DFT results

| Crystal | Space group | Method | Remark | Relative energy E_rel (reference: R3c structure) [meV per atom] |
|---|---|---|---|---|
| LiTaO3 | Pnma | WC | doubtful: it includes the strain energy of another functional's geometry | 109.1 |